Computed values

Compound	Symmetry	System	Theory	Electron affinity χ [eV]
orthorhombic Ag2CdGeSe2Te2	Fmm2	(110) slab, 15.3 Å thick layer	PBEsol	4.35